Calculated properties

PBEsol predicts that LaPt2Al [R-3m] has a bulk resistivity × MFP, directional mean of 13.53 10⁻¹⁶ Ω m², a ρ0λ within the basal plane of 12.28 10⁻¹⁶ Ω m², an out-of-plane (c-axis) ρλ product of 16.99 10⁻¹⁶ Ω m², a νH of 0.347, a longitudinal sound speed in the polycrystalline material of 3.776 km s⁻¹ and a S-wave velocity of the polycrystalline material of 1.826 km s⁻¹.

MACE-MPA-0 (machine-learned potential) predicts that HfTi2Fe [Immm] has a heat of formation of -0.18 eV atom⁻¹.